Calculated properties

Formula & System & Theory & Remark & Result \\
\hline
amorphous InGaZnO4 (a-InGaZnO4) & In atom (bonded to 6 O; 3.97 Å from the defect) at an O vacancy holding one H (charge -1; as H on metal; the missing O was bonded to 2 Ga and 1 Zn; nearest metals Ga at 1.9 Å, Zn at 2.5 Å, Ga at 2.9 Å, Ga at 3.1 Å and In at 3.6 Å) & r²SCAN & such values missed their lab check, which had only other elements; a learned potential made the glass; metals trap two of the electrons, and in HSE06 such forms are almost never as stable as charge +1; includes a lasting rearrangement of the glass & quadrupole coupling constant C_Q of ¹¹⁵In 193 MHz; electric-field-gradient (EFG) asymmetry η 0.89 \\
amorphous oxide with a metal composition of In:Ga:Zn = 2:1:2 & In atom (bonded to 5 O; 2.60 Å from the defect) at interstitial H (charge +1; as a hydroxyl; nearest metals In at 2.6 Å, Zn at 2.7 Å, In at 2.7 Å, In at 2.7 Å and In at 2.8 Å) & r²SCAN & such values missed their lab check, which had only other elements; a learned potential made the glass & quadrupole coupling constant C_Q of ¹¹⁵In -155 MHz; electric-field-gradient (EFG) asymmetry η 0.58 \\
amorphous oxide with a metal composition of In:Ga:Zn = 3:1:2 & In atom (bonded to 5 O; to 6 O without the defect; 2.42 Å from the defect) at an O vacancy holding two H (charge 0; as two H on metals; the missing O was bonded to 2 In and 1 Ga; nearest metals Ga at 1.8 Å, In at 2.1 Å, In at 2.4 Å, Ga at 3.4 Å and Zn at 3.5 Å) & LAK on r2SCAN geometries & such values missed their lab check, which had only other elements; a learned potential made the glass & quadrupole coupling constant C_Q of ¹¹⁵In -193 MHz \\
amorphous InZnO_x (In/Zn = 1/1) & In atom (bonded to 6 O at 2.12 to 2.55 Å), pristine, quenched model 4 & r²SCAN & such values missed their lab check, which had only other elements; a learned potential made the glass & quadrupole coupling constant C_Q of ¹¹⁵In -165 MHz; electric-field-gradient (EFG) asymmetry η 0.77 \\
amorphous In-Ga-Zn oxide (In:Ga:Zn = 4:2:3) & In atom (bonded to 6 O; 3.25 Å from the defect) at interstitial H (charge -1; as H on metal; nearest metals Zn at 1.6 Å, In at 1.9 Å, In at 2.4 Å, In at 3.1 Å and In at 3.2 Å) & r²SCAN & such values missed their lab check, which had only other elements; a learned potential made the glass; usually not the lowest form at this charge; includes a lasting rearrangement of the glass & quadrupole coupling constant C_Q of ¹¹⁵In -76 MHz; electric-field-gradient (EFG) asymmetry η 0.89 \\
amorphous In2O3 (a-In2O3) & In atom (bonded to 5 O; 2.80 Å from the defect) at interstitial H (charge -1; as H on metal; nearest metals In at 1.9 Å, In at 2.0 Å, In at 2.8 Å, In at 2.8 Å and In at 3.1 Å) & LAK on r2SCAN geometries & such values missed their lab check, which had only other elements; a learned potential made the glass; usually not the lowest form at this charge; includes a lasting rearrangement of the glass & quadrupole coupling constant C_Q of ¹¹⁵In 334 MHz \\